Within RPBE//r2SCAN+rVV10, the etch step (*O)2SiF(OH) + HF(g) + HF(g) → (*O)SiF2(OH) + *OH + HF(g) (HF breaking the Si-O back bond, with a second HF as the proton's relay) on α-quartz SiO2(0001) with 9.7 geminal silanols per nm² (1.44 nm² cell) (remark: not checked against measurements; a better way to the gas may need less) is found to have an E_des(product) of 0.24 eV.